Calculated properties

Calculations on the gas-phase abstraction Ir(acac)(CO)2 + O → Ir(CH3C(O)CHC(CH2)O)(CO)2 + OH (acac: acetylacetonate) with transition-state theory with Eckart tunneling on ωB97M-V//ωB97X-D3(BJ) (remark: not checked against measurements) yield a log10 of the per-collision reaction probability at 100 °C in the high-pressure limit of -5.5, a log10 of the per-collision reaction probability at 200 °C in the high-pressure limit of -5.1, a log10 of the per-collision reaction probability at 300 °C in the high-pressure limit of -4.8 and a log10 of the per-collision reaction probability at 400 °C in the high-pressure limit of -4.5. With transition-state theory with Eckart tunneling on ωB97M-V//ωB97X-D3(BJ), we obtain for the gas-phase reaction Hf(CH3O)3Cp + SiH3OH → Hf(OSiH3)(CH3O)2Cp + CH3OH (second reactant: a molecular model of a lone silanol, in its smallest model; surface modeled: silica) (remark: not checked against measurements; overstated, as the saddle lies below the reactants) a log10 of the per-collision reaction probability at 100 °C in the high-pressure limit of -2.8. With transition-state theory with Eckart tunneling on ωB97M-V//ωB97X-D3(BJ), we obtain for the gas-phase oxidative addition Ru(acac)2(CO) + HI → RuH(acac)2I(CO) (acac: acetylacetonate) (remark: this method missed its lab check on rates; may be far slower at low pressure) a log10 of the per-collision reaction probability at 100 °C in the high-pressure limit of -7.7, a log10 of the per-collision reaction probability at 200 °C in the high-pressure limit of -7.0, a log10 of the per-collision reaction probability at 300 °C in the high-pressure limit of -6.6 and a log10 of the per-collision reaction probability at 400 °C in the high-pressure limit of -6.2. Calculations on the gas-phase ligand exchange ScBr3 + SiF4 → ScBr2F + SiBrF3 with transition-state theory with Eckart tunneling on ωB97M-V//ωB97X-D3(BJ) (remark: not checked against measurements; part of the path wasn't followed, so the barrier may be higher) yield a log10 of the per-collision reaction probability at 100 °C in the high-pressure limit of -6.1, a log10 of the per-collision reaction probability at 200 °C in the high-pressure limit of -5.9, a log10 of the per-collision reaction probability at 300 °C in the high-pressure limit of -5.7 and a log10 of the per-collision reaction probability at 400 °C in the high-pressure limit of -5.5. With transition-state theory with Eckart tunneling on ωB97M-V//ωB97X-D3(BJ), we obtain for the gas-phase protolysis BCl3 + CH3CH2OH → BCl2OCH2CH3 + HCl (remark: this method missed its lab check on rates) a log10 of the per-collision reaction probability at 100 °C in the high-pressure limit of -7.3, a log10 of the per-collision reaction probability at 200 °C in the high-pressure limit of -6.9, a log10 of the per-collision reaction probability at 300 °C in the high-pressure limit of -6.6 and a log10 of the per-collision reaction probability at 400 °C in the high-pressure limit of -6.3. Calculations on the SnCl + CH3Cl abstraction channel of the gas-phase SnCl2 + CH3 reaction with transition-state theory with Eckart tunneling on ωB97M-V//ωB97X-D3(BJ) yield a log10 of the per-collision reaction probability at 100 °C in the high-pressure limit of -14.0, a log10 of the per-collision reaction probability at 200 °C in the high-pressure limit of -11.8, a log10 of the per-collision reaction probability at 300 °C in the high-pressure limit of -10.4 and a log10 of the per-collision reaction probability at 400 °C in the high-pressure limit of -9.3. Calculations on the bimolecular gas-phase exchange SiH2(CH3)2 + AlH3 → SiH3CH3 + AlH2(CH3) with transition-state theory with Eckart tunneling on ωB97M-V//ωB97X-D3(BJ) (remark: not checked against measurements) yield a log10 of the per-collision reaction probability at 100 °C in the high-pressure limit of -16.6, a log10 of the per-collision reaction probability at 200 °C in the high-pressure limit of -14.0, a log10 of the per-collision reaction probability at 300 °C in the high-pressure limit of -12.3 and a log10 of the per-collision reaction probability at 400 °C in the high-pressure limit of -11.1. Calculations on the gas-phase reaction CoCp(CO)2 + Si(OH)(OSiH3)3 → Co(OH)(CO)2 + Si(OSiH3)3(cyclo[CHCHCHCHCH]) (second reactant: a molecular model of a lone silanol; surface modeled: silica) with transition-state theory with Eckart tunneling on ωB97M-V//ωB97X-D3(BJ) (remark: not checked against measurements; another of the model's groups binds in the highest saddle, which may lie too low; needs a change of spin, so may be far slower; another path, which needs no crossing of spins, may set the rate) yield a log_10 P_rxn per collision (triplet PES, T = 100 °C, high-pressure limit) of -28.7, a log_10 P_rxn per collision (triplet PES, T = 200 °C, high-pressure limit) of -23.3, a log_10 P_rxn per collision (triplet PES, T = 300 °C, high-pressure limit) of -20.4 and a log_10 P_rxn per collision (triplet PES, T = 400 °C, high-pressure limit) of -18.4. With transition-state theory with Eckart tunneling on ωB97M-V//ωB97X-D3(BJ), we obtain for the protonolysis reaction AlCl2F(g) + HF(g) → AlClF2(g) + HCl(g) (remark: this method missed its lab check on rates; in ωB97M-V at 300 °C it's limited by collisions, so only an upper bound; overstated, as the saddle lies below the reactants) a log10 of the per-collision reaction probability at 100 °C in the high-pressure limit of 0.0, a log10 of the per-collision reaction probability at 200 °C in the high-pressure limit of -0.1, a log10 of the per-collision reaction probability at 300 °C in the high-pressure limit of -0.3 and a log10 of the per-collision reaction probability at 400 °C in the high-pressure limit of -0.6. Calculations on the gas-phase reaction of Ti(CH3)Cl3 with HN(CH3)2 to form Ti(N(CH3)2)Cl3 by proton transfer and CH4 elimination with transition-state theory with Eckart tunneling on ωB97M-V//ωB97X-D3(BJ) (remark: this method missed its lab check on rates) yield a log10 of the per-collision reaction probability at 100 °C in the high-pressure limit of -13.4, a log10 of the per-collision reaction probability at 200 °C in the high-pressure limit of -11.9, a log10 of the per-collision reaction probability at 300 °C in the high-pressure limit of -10.9 and a log10 of the per-collision reaction probability at 400 °C in the high-pressure limit of -10.1. Calculations on the gas-phase protolysis MoHCp2I + HI → MoCp2I2 + H2 with transition-state theory with Eckart tunneling on ωB97M-V//ωB97X-D3(BJ) (remark: this method missed its lab check on rates) yield a log10 of the per-collision reaction probability at 100 °C in the high-pressure limit of -17.8, a log10 of the per-collision reaction probability at 200 °C in the high-pressure limit of -14.8, a log10 of the per-collision reaction probability at 300 °C in the high-pressure limit of -12.8 and a log10 of the per-collision reaction probability at 400 °C in the high-pressure limit of -11.4. Calculations on the WOF3 + GeH3F abstraction channel of the gas-phase WOF4 + GeH3 reaction with transition-state theory with Eckart tunneling on ωB97M-V//ωB97X-D3(BJ) (remark: not checked against measurements; strong spin-orbit coupling is left out) yield a log10 of the per-collision reaction probability at 100 °C in the high-pressure limit of -7.2, a log10 of the per-collision reaction probability at 200 °C in the high-pressure limit of -6.4, a log10 of the per-collision reaction probability at 300 °C in the high-pressure limit of -5.9 and a log10 of the per-collision reaction probability at 400 °C in the high-pressure limit of -5.5.